Cs3Na2UCl9 [P-3m1] was studied in HSE06 hybrid DFT, where its calculated lowest direct bandgap equals 3.29 eV. Within r2SCAN+U, NiCr2O4 [Ima2] is found to have a calculated lowest direct bandgap of 2.36 eV. When NiCr2O4 (spinel, Fd-3m) is measured, the optical gap is 1.8 eV (ceramic, 298 K, UV-Vis absorption). Within HSE06 hybrid DFT, C2H10CeCl3O3 [P-1] is found to have a calculated lowest direct bandgap of 4.64 eV. MgCoSnF6 [P312] was studied in HSE06 hybrid DFT, where its calculated lowest direct bandgap equals 4.80 eV and its calculated band gap with SOC equals 4.77 eV. Within HSE06 hybrid DFT, P4N4F8 [P2_1/c] is found to have a calculated lowest direct bandgap of 7.37 eV and a calculated band gap with SOC of 7.11 eV. Tl3Co2PaO6 [C2/m] was studied in r2SCAN+U, where its calculated lowest direct bandgap equals 1.08 eV and its calculated band gap with SOC equals 0.61 eV. ZnInBrCl2 [P21/m] was studied in HSE06 hybrid DFT, where its calculated lowest direct bandgap equals 3.82 eV and its calculated band gap with SOC equals 3.77 eV. AgGaPoSe [I2_12_12_1] was studied in HSE06 hybrid DFT, where its calculated lowest direct bandgap equals 0.71 eV, its calculated band gap with SOC equals 0.19 eV and its calculated Eg^dir (with SOC) equals 0.19 eV.